DFT results

HgCd2Te3 (Cmc21) was studied in r²SCAN shifted to the HSE06 gap with spin–orbit coupling, where its calculated onset above band gap equals 0.00 eV, its onset of direct absorption at 10 per μm equals 2.17 eV, its direct absorption at 589 nm equals 7.2 per μm and its efficiency of an ideal solar cell 0.5 μm thick by direct absorption equals 22.7 %.

Tl2SrMgF6 (C2/m) was studied in r²SCAN shifted to the HSE06 gap, where its onset of direct absorption at 1 per μm equals 5.47 eV, its calculated onset above band gap equals 0.03 eV, its onset of direct absorption at 10 per μm equals 5.73 eV, its direct absorption at 589 nm equals 0.00 per μm and its efficiency of an ideal solar cell 0.5 μm thick by direct absorption equals 0.0 %.

SrLa2Se3 (P-3m1) was studied in r²SCAN+rVV10, where its nearest neighbours (La–Se) equals 3.00 Å and its nearest neighbours (Sr–Se) equals 3.09 Å.

LaNiSb (P63/mmc) was studied in r2SCAN meta-GGA, where its interband ε2 (3 eV) equals 11 and its interband ε2 (5 eV) equals 12.